First-principles data

(100) LAO surface (space group #140), 10.8 Å film by WC → EA 2.4 eV
greenockite (cadmium sulphide), (11-20)-oriented surface, 12.4 Å film by GGA-PBEsol → EA 4.4 eV [experiment: CdS (P63mc): electron affinity = 4.5 eV (n-type)]